Calculated properties

Crystal, Space group, Case, Functional, Remark, Result
AgSSeY, P2₁, at a pressure of 6 GPa, LAK, -, conduction-band effective mass 0.68 mₑ
OsTa₄, I4/m, -, r²SCAN+rVV10, -, DOS within ~0.2 eV of E_F 0.546 states/eV per atom
NaRhS2, R-3m, -, r²SCAN, -, conduction-band effective mass 0.40 mₑ
TaV2C, Cmcm, -, MS-B86bl, doubtful: it includes the strain energy of another functional's geometry, E_f -0.40 eV/atom
GeHgSe, Pmn2₁, (001)-plane biaxial strain: +2.4%, r²SCAN, doubtful: it relaxed to a cell whose proportions differ from the given one's by over 8%, calculated minimum direct band gap 1.217 eV
SSeU, Pnma, "uniaxial [100] strain of +1.5%, laterally clamped", GGA-PBEsol, -, DOS within ~0.4 eV of E_F 1.948 states/eV per atom; spin polarisation in the vicinity of the Fermi level 92.83 %; highest spin moment of any atom 1.811 μ_B; E_strained − E_unstrained 2.345 meV atom⁻¹; uniaxial tensile stress (negative in compression) 2.141 GPa
C₂H₆N₄Se₂, P2₁/c, at a pressure of 3 GPa, r²SCAN+D3(BJ), -, volume 10.0 Å3/atom
Al2Se5, C2/m, at 1.5 GPa, r²SCAN+D3(BJ), -, volume 23.5 Å3/atom